Computed values

Compound	Space group	experiment	Theory	Result
tetragonal BeO (beryllia)	P4_2/mnm	BeO (P63mc): thermal conductivity 2.2 W/(cm K) (ceramic, 99.5% BeO)	Boltzmann equation in r2SCAN	share of the lattice thermal conductivity that is tunnelling between modes at 300 K by the Boltzmann equation in r2SCAN 0.16 %; ratio of the best direction's lattice thermal conductivity to the worst's at 300 K by the Boltzmann equation in r2SCAN 1.84; lattice thermal conductivity in its worst direction at 300 K by the Boltzmann equation in r2SCAN 160.80 W/(m K); mean width of the phonons, as a share of their frequency, in r2SCAN at 300 K 0.3 %; mean lattice thermal conductivity in r2SCAN at 300 K 206.08 W/(m K)
orthorhombic Au3K2	Immm	-	r²SCAN	bulk modulus 40 GPa